With r2SCAN+rVV10, we obtain for OH/H2O-terminated GaN(0001) (3:1, one ligand on every top Ga) after HCl adsorption at 7.6 nm⁻² (1.05 nm² cell) (remark: a rebuilt layer, which a real surface needn't reach; from a provisional projection; the polar slab has an unscreened field; the starting surface has a lower form) an initial-state average ICOHP of the back bonds to N left unbroken, for surface Ga that gains 1 added Cl neighbours of -5.75 eV and a bond-averaged ICOHP for intact back bonds from surface Ga with 1 added Cl to neighboring N, after modification of -5.53 eV.